Simulation summary

Crystal; Symmetry; System; Method; Remark; Result
ZrTaCo₄; F-43m; neutral Zr vacancy (VZr), 24-atom cell; PBEsol; -; "average DOS within approximately ±0.4 eV of the Fermi level 1.383 states/eV per atom; spin polarization near the Fermi level -6.77 %; net spin magnetization integrated over the cell 2.126 μ_B; maximum local spin moment 0.430 μ_B"
Hf₂RuSi₂; C2/m; neutral Hf vacancy (VHf) (16-fold site), 30-atom cell; HSEsol; -; average DOS within approximately ±0.4 eV of the Fermi level 0.376 states/eV per atom
La2Pt3NiAl4; P-4m2; -; LDA; -; average DOS within approximately ±0.4 eV of the Fermi level 0.740 states/eV per atom
Fe₅Sb₄; I4/m; -; PBEsol; -; "average DOS within approximately ±0.4 eV of the Fermi level 0.929 states/eV per atom; spin polarization near the Fermi level -32.91 %; maximum local spin moment 2.094 μ_B"
Pd₄Cu₃Sn₂; C2/m; -; HSEsol; -; average DOS within approximately ±0.4 eV of the Fermi level 0.231 states/eV per atom
Pt4Pd4Bi; I4/mmm; neutral Bi-on-Pd antisite, 27-atom cell; PBEsol; -; average DOS within approximately ±0.4 eV of the Fermi level 0.814 states/eV per atom
Lu₅Ge₃C; P6₃/mcm; -; r2SCAN+SOC; -; average DOS within approximately ±0.4 eV of the Fermi level 0.452 states/eV per atom
V3Te2; I4/mmm; Se substituting for Te, 1 in 10; rev-vdW-DF2; -; average DOS within approximately ±0.4 eV of the Fermi level 0.733 states/eV per atom
Ta₄VGe₃; C2/c; -; HSE12; -; average DOS within approximately ±0.4 eV of the Fermi level 0.339 states/eV per atom
NbTi₂Si₂C₅; P3m1; Sb substitutional on Si (SbSi) (site 1 of 2), 1 in 8; TASK; -; average DOS within approximately ±0.4 eV of the Fermi level 0.317 states/eV per atom
Ta₃Mo₂; P4/mmm; neutral Mo vacancy (VMo) (site 2 of 2), 40-atom cell; r²SCAN; -; average DOS within approximately ±0.4 eV of the Fermi level 0.876 states/eV per atom
CuS2; R-3m; -; r²SCAN; -; average DOS within approximately ±0.4 eV of the Fermi level 0.391 states/eV per atom
TiSn3S6Te2; P3m1; Cl substituting for S (site 3 of 6), 1 in 24; HSE06+D3(BJ); doubtful; average DOS within approximately ±0.4 eV of the Fermi level 0.222 states/eV per atom
Mg9LaY2; R-3m; K substituting for La, 1 in 4; r2SCAN+SOC; -; average DOS within approximately ±0.4 eV of the Fermi level 0.791 states/eV per atom
Cu2Si; P-62m; neutral H interstitial, 27-atom cell; r²SCAN; -; average DOS within approximately ±0.4 eV of the Fermi level 0.247 states/eV per atom
La₂Sc₂Ge₂N; I4/mmm; -; r2SCAN+SOC; -; average DOS within approximately ±0.4 eV of the Fermi level 0.625 states/eV per atom
YHf₅N₆; C2/m; -; PBEsol; -; "average DOS within approximately ±0.4 eV of the Fermi level 0.270 states/eV per atom; Hill shear modulus 167.7 GPa; Young's modulus (Voigt–Reuss–Hill average) 415.0 GPa; Hill-averaged Poisson ratio 0.238; polycrystalline longitudinal sound velocity 6.239 km s⁻¹; vt (polycrystal) 3.660 km s⁻¹"
ZrPtSe₂Te₂; P-3m1; -; r²SCAN; -; average DOS within approximately ±0.4 eV of the Fermi level 0.284 states/eV per atom
Pd₆ZnBi; P4/mmm; neutral Zn-on-Bi antisite defect (ZnBi), 32-atom cell; r²SCAN; -; average DOS within approximately ±0.4 eV of the Fermi level 0.736 states/eV per atom
Ru₂FeAl; R-3m; Ir substitutional on Ru (IrRu), 1 in 16; PBEsol; -; "average DOS within approximately ±0.4 eV of the Fermi level 0.717 states/eV per atom; net spin magnetization integrated over the cell 0.081 μ_B; maximum local spin moment 2.786 μ_B; spin polarization near the Fermi level -1.28 %"
NiVO₄; Imma; -; PBEsol; doubtful: the moment doesn't fit the electron count, so bands are partly filled on this k-mesh; "average DOS within approximately ±0.4 eV of the Fermi level 0.521 states/eV per atom; spin polarization near the Fermi level 7.59 %; maximum local spin moment 0.122 μ_B"
MoCuAl2; P4/mmm; -; PBEsol+SOC; -; "average DOS within approximately ±0.4 eV of the Fermi level 0.563 states/eV per atom; maximum local spin moment 0.171 μ_B; maximum on-site orbital magnetic moment (absolute value) 0.006 μ_B"
ScMnFeB2; I-4m2; Cl substituting for B, 25% Cl; AM05; -; "average DOS within approximately ±0.4 eV of the Fermi level 0.622 states/eV per atom; spin polarization near the Fermi level -2.32 %; net spin magnetization integrated over the cell 5.347 μ_B; maximum local spin moment 1.562 μ_B"
LaAuIn; Pnma; -; AM05; -; average DOS within approximately ±0.4 eV of the Fermi level 0.746 states/eV per atom